Ga₂In₂Se₃Te in #8 by LDA → cell volume per atom 27.3 Å³/atom
D019 Ti3In in P63/mmc by LDA → average DOS within approximately ±0.2 eV of the Fermi level 0.987 states/eV per atom
MoZnSrBaO₆ in #216 by LDA+U → G_H 74.42 GPa, Young's modulus (Voigt–Reuss–Hill average) 193.4 GPa, second-order elastic constant C11 247.1 GPa, second-order elastic constant C12 117.7 GPa, second-order elastic constant C44 81.69 GPa
Al₂InN₃ in #164, +1.6% uniaxial deformation along [11-20] by PET-OMat-S (machine-learned potential) → cell volume per atom 10.0 Å³/atom